{"compound": "osmium", "space_group": "P6₃/mmc", "system": "isolated 0.65 nm thick (0001) slab, 3 atomic layers", "method": "PBEsol + non-self-consistent spin-orbit coupling on rescaled r²SCAN geometries", "DOS at EF [states/(eV atom)]": 0.830}
{"compound": "cobalt disilicide", "space_group": "Fm3̄m", "system": "isolated 0.71 nm thick (100) slab, 5 atomic layers, both faces Si-terminated, with 7.1 O atoms/nm² adsorbed in an ordered layer on the top face", "method": "r²SCAN", "density of states at the Fermi energy per conductor atom [states/(eV atom)]": 0.414}
{"compound": "calcium disilicide", "space_group": "R3̄m", "system": "random distribution of silicon vacancies, 6.1 per 100 lattice sites, or 9% of the Si sites", "method": "r²SCAN on PBEsol geometries", "DOS at EF [states/(eV atom)]": 0.27}
{"compound": "tungsten", "space_group": "Im3̄m", "system": "silicon atoms randomly occupying tungsten lattice sites, 12.0 per 100 lattice sites", "method": "PBEsol", "DOS at EF [states/(eV atom)]": 0.45}
{"compound": "nickel monosilicide", "space_group": "Pnma", "system": "freestanding [010]-oriented nanowire, 1.28 nm in diameter,, 36 atoms per repeat, as Ni18Si18", "method": "r²SCAN", "DOS at EF [states/(eV atom)]": 0.402}
{"compound": "palladium silicide", "space_group": "P6̄2m", "system": "random distribution of silicon vacancies, 12.2 per 100 lattice sites, or 37% of the Si sites", "method": "PBEsol", "remark": "the lattice partly rebuilt itself on relaxing; a cell changed shape, which a film might not allow", "DOS at EF [states/(eV atom)]": 0.42}
{"compound": "amorphous Co20Si80", "system": "melt-quenched", "method": "r²SCAN on PBEsol geometries", "remark": "not fully relaxed; a learned potential made the glass", "density of states at the Fermi energy N(EF) [states/(eV atom)]": 0.31}
{"compound": "calcium monosilicide", "space_group": "Cmcm", "system": "random distribution of silicon vacancies, 6.2 per 100 lattice sites, or 12% of the Si sites", "method": "PBEsol", "DOS at EF [states/(eV atom)]": 0.47}
{"compound": "vanadium disilicide", "space_group": "P6₂22", "system": "anti-site disordering, long-range order parameter 0.90, where 1 is ordered and 0 random", "method": "PBEsol", "DOS at EF [states/(eV atom)]": 0.54, "total energy per atom referenced to the perfect lattice [eV atom⁻¹]": 0.106}
{"compound": "cobalt monosilicide", "space_group": "P2₁3", "system": "carbon atoms randomly occupying silicon lattice sites, 3.1 per 100 lattice sites, or 6% of the Si sites", "method": "PBEsol", "DOS at EF [states/(eV atom)]": 0.21}
{"compound": "rhodium", "space_group": "Fm3̄m", "system": "isolated 1.1 nm thick (111) slab, 5 atomic layers, with 8 N atoms/nm² adsorbed in an ordered layer on the top face", "method": "r²SCAN", "remark": "magnetic here, unlike the bulk, perhaps spuriously; functionals differ widely on its moments; the adsorbed layer is unstable against desorbing as molecules", "density of states at the Fermi energy per conductor atom [states/(eV atom)]": 1.43}
{"compound": "zirconium nitride", "space_group": "Fm3̄m", "system": "isolated 1.15 nm thick (100) slab, 5 atomic layers", "method": "RPBE on rescaled r²SCAN geometries", "DOS at EF [states/(eV atom)]": 0.348}
{"compound": "nickel monoaluminide", "space_group": "Pm3̄m", "system": "freestanding [100]-oriented nanowire, 1.29 nm in diameter,, 32 atoms per repeat, as Al16Ni16", "method": "RPBE on rescaled r²SCAN geometries", "DOS at EF [states/(eV atom)]": 0.522}
{"compound": "molybdenum disilicide", "space_group": "I4/mmm", "system": "isolated 0.59 nm thick (101) slab, 6 atomic layers, both faces Si-terminated and cut 0.99 Å above the next Mo layer, with 7.4 H atoms/nm² adsorbed in an ordered layer on the top face", "method": "r²SCAN", "density of states at the Fermi energy per conductor atom [states/(eV atom)]": 0.361}
{"compound": "RhAl", "space_group": "Pm-3m", "system": "randomly placed Cu atoms on Al sites, 11.8 per 100 lattice sites, or 24% of the Al sites", "method": "LDA on PBEsol geometries", "DOS at EF [states/(eV atom)]": 0.33}
{"compound": "hafnium nitride", "space_group": "Fm3̄m", "system": "chlorine atoms randomly occupying nitrogen lattice sites, 12.0 per 100 lattice sites, or 24% of the N sites", "method": "r²SCAN on PBEsol geometries", "remark": "the lattice partly rebuilt itself on relaxing; a cell changed shape, which a film might not allow; not fully relaxed", "DOS at EF [states/(eV atom)]": 0.34}
{"compound": "niobium disilicide", "space_group": "P6₂22", "system": "randomly located oxygen interstitial defects (O_i), 5.8 per 100 lattice sites", "method": "r²SCAN on PBEsol geometries", "DOS at EF [states/(eV atom)]": 0.29}
{"compound": "tungsten disilicide", "space_group": "I4/mmm", "system": "silicon atoms randomly occupying tungsten lattice sites, 3.2 per 100 lattice sites, or 10% of the W sites", "method": "LDA on PBEsol geometries", "DOS at EF [states/(eV atom)]": 0.22}
{"compound": "aluminum", "space_group": "Fm3̄m", "system": "freestanding [100]-oriented nanowire, 2.11 nm in diameter,, 88 atoms per repeat", "method": "PBEsol on rescaled r²SCAN geometries", "DOS at EF [states/(eV atom)]": 0.380}
{"compound": "IrAl", "space_group": "Pm-3m", "system": "randomly placed Ir vacancies, 2.8 per 100 lattice sites, or 6% of the Ir sites", "method": "PBEsol", "DOS at EF [states/(eV atom)]": 0.16}
{"compound": "scandium trialuminide", "space_group": "Pm3̄m", "system": "isolated 0.61 nm thick (100) slab, 3 atomic layers, both faces Al-terminated, with 6 H atoms/nm² adsorbed in an ordered layer on the top face", "method": "r²SCAN", "density of states at the Fermi energy per conductor atom [states/(eV atom)]": 0.472}
{"compound": "Ru", "space_group": "P63/mmc", "system": "free-standing 1.21 nm diameter [2-1-10] nanowire, 23 atoms per repeat", "method": "PBEsol on rescaled r²SCAN geometries", "remark": "functionals differ widely on its moments; its moments gain little, and may vanish with more k-points", "DOS at EF [states/(eV atom)]": 1.22}
{"compound": "copper dialuminide", "space_group": "I4/mcm", "system": "isolated 0.75 nm thick (101) slab, 12 atomic layers, both faces Al-terminated and cut 0.34 Å above the next Cu layer, with 4.3 H atoms/nm² adsorbed in an ordered layer on the top face", "method": "RPBE on rescaled r²SCAN geometries", "density of states at the Fermi energy per conductor atom [states/(eV atom)]": 0.397}
{"compound": "Co", "space_group": "P63/mmc", "system": "free-standing 0.58 nm diameter [0001] nanowire, 10 atoms per repeat", "method": "PBEsol", "remark": "a lower magnetic state may have been missed", "DOS at EF [states/(eV atom)]": 1.56}
{"compound": "titanium nitride", "space_group": "Fm3̄m", "system": "isolated 0.64 nm thick (100) slab, 3 atomic layers, with 5.6 Cl atoms/nm² adsorbed in an ordered layer on the top face", "method": "RPBE on rescaled r²SCAN geometries", "density of states at the Fermi energy per conductor atom [states/(eV atom)]": 0.352}
{"compound": "WC", "space_group": "P-6m2", "system": "free-standing 0.61 nm diameter [0001] nanowire, 8 atoms per repeat, as W4C4", "method": "PBEsol on rescaled r²SCAN geometries", "remark": "partly reconstructed from the ideal cut; functionals differ widely on its moments", "DOS at EF [states/(eV atom)]": 0.655}
{"compound": "Ir", "space_group": "Fm-3m", "system": "randomly placed P atoms on Ir sites, 5.8 per 100 lattice sites", "method": "LDA on PBEsol geometries", "DOS at EF [states/(eV atom)]": 0.91}
{"compound": "RuAl", "space_group": "Pm-3m", "system": "free-standing 0.58 nm diameter [100] nanowire, 6 atoms per repeat, as Al3Ru3", "method": "RPBE on rescaled r²SCAN geometries", "DOS at EF [states/(eV atom)]": 1.04}
{"compound": "nickel disilicide", "space_group": "Fm3̄m", "system": "isolated 0.62 nm thick (111) slab, 6 atomic layers, both faces Si-terminated and cut 0.78 Å above the next Ni layer", "method": "PBEsol on rescaled r²SCAN geometries", "remark": "a slightly lower magnetic state may exist", "DOS at EF [states/(eV atom)]": 0.713}
{"compound": "tantalum nitride", "space_group": "P6̄m2", "system": "random distribution of nitrogen vacancies, 2.9 per 100 lattice sites, or 6% of the N sites", "method": "PBEsol", "DOS at EF [states/(eV atom)]": 0.18}
{"compound": "platinum", "space_group": "Fm3̄m", "system": "isolated 0.9 nm thick (111) slab, 4 atomic layers", "method": "RPBE on rescaled PBEsol geometries", "DOS at EF [states/(eV atom)]": 2.48}
{"compound": "trititanium aluminide", "space_group": "P6₃/mmc", "system": "anti-site disordering, long-range order parameter 0.00, where 1 is ordered and 0 random", "method": "LDA on PBEsol geometries", "DOS at EF [states/(eV atom)]": 0.99, "total energy per atom referenced to the perfect lattice [eV atom⁻¹]": 0.108}